Simulation summary

DFT (PBEsol) gives In2GaAlSb4 in P-4m2 (+1.2% biaxial strain in the (001) plane) an E_strain of 1.868 meV/atom and a half-trace of the in-plane stress tensor (compression negative) of 0.782 GPa.